Simulation summary

Q: What does DFT (r2SCAN) give for MgZr2N3 [Pnma]?
A: The absorption cross section per particle volume (C_abs/V) for a small sphere immersed in water, 400 to 700 nm is 20 μm²/μm³ and the absorption cross section per particle volume (C_abs/V) for a small sphere immersed in water, 700 to 1350 nm is 19 μm²/μm³.

Q: What does r2SCAN + SOC give for RbCr3S3 [P63/m]?
A: The magneto-crystalline anisotropy energy density K_MCA is -0.32 MJ/m³ and the magnetocrystalline anisotropy (MCA) is -0.10 meV per magnetic atom.

Task: estimate the DFT (r2SCAN) result for CaMg2Zn [Cmcm].
Answer: nearest-neighbour Mg–Zn distance 2.76 angstrom and nearest-neighbour Ca–Zn distance 3.22 angstrom

Task: estimate the r2SCAN+U result for K6CuSi2O8 [P-1].
Answer: Vzz at the Cu nucleus -3.23 ×10²¹ V/m², Cu quadrupolar asymmetry parameter ηQ 0.69, abs(CQ) for Cu 17.2 MHz, max. NQR freq. (Cu) 9.26 MHz, Vzz at the Si nucleus 2.76 ×10²¹ V/m² and Si quadrupolar asymmetry parameter ηQ 0.40

Task: estimate the DFT (r2SCAN) result for PbNb₂F₁₁ [Ibam].
Answer: occupation n_6s per Pb atom 1.9, occupied Pb 6s band center relative to the Fermi level -7.46 eV, occupation n_6p per Pb atom 0.5, occupied Pb 6p band center relative to the Fermi level -7.78 eV, occupation n_4d per Nb atom 2.3 and occupied Nb 4d band center relative to the Fermi level -7.37 eV

Q: What does DFT (r2SCAN) give for Zr₄CoCuAs₂ [Pm]?
A: The Fermi-level DOS projected onto Zr 4d orbitals (per eV per Zr atom) is 0.82, the Fermi-level DOS projected onto Co 3d orbitals (per eV per Co atom) is 0.65, the Fermi-level DOS projected onto Cu 3d orbitals (per eV per Cu atom) is 0.16, the Fermi-level DOS projected onto As 4s orbitals (per eV per As atom) is 0.009 and the Fermi-level DOS projected onto As 4p orbitals (per eV per As atom) is 0.080.

Task: estimate the DFT (r2SCAN) result for Sc5SeS4 [Immm].
Answer: imaginary part of the interband dielectric function at 0.5 eV 20, imaginary part of the interband dielectric function at 0.75 eV 6.0, imaginary part of the interband dielectric function at 1 eV 3.6, imaginary part of the interband dielectric function at 1.25 eV 2.6, imaginary part of the interband dielectric function at 1.5 eV 2.2 and imaginary part of the interband dielectric function at 2 eV 2.0

Q: What does r2SCAN+rVV10 give for C₇H₄BClF₃KO [P2₁/c]?
A: The occupation n_2p per C atom is 2.7, the C 2p-band center vs. VBM (occupied states) is -4.75 eV, the occupation n_2p per O atom is 4.6, the O 2p-band center vs. VBM (occupied states) is -3.32 eV, the occupation n_3p per Cl atom is 5.1 and the Cl 3p-band center vs. VBM (occupied states) is -3.13 eV.

Task: estimate the DFT (r2SCAN) result for BaIr2In9 [P6/mmm].
Answer: Fermi-level DOS projected onto Ba 5d orbitals (per eV per Ba atom) 0.23, Fermi-level DOS projected onto Ir 5d orbitals (per eV per Ir atom) 0.15, Fermi-level DOS projected onto In 5s orbitals (per eV per In atom) 0.021 and Fermi-level DOS projected onto In 5p orbitals (per eV per In atom) 0.12

Task: estimate the r2SCAN+rVV10 result for Cs₂LiPa₂Se₆ [C2/m].
Answer: effective mass of electrons 7.30 m₀

Task: estimate the DFT (r2SCAN) result for Sc₁₁Ir₄Al₉ [Cmmm].
Answer: nearest-neighbour Sc–Ir distance 2.61 angstrom, nearest-neighbour Ir–Al distance 2.73 angstrom and nearest-neighbour Sc–Al distance 2.93 angstrom

Q: What does DFT (r2SCAN) give for Ba₂SnN₂ [Cmce]?
A: The occupation n_2p per N atom is 4.5 and the occupied N 2p band center relative to the Fermi level is -1.91 eV.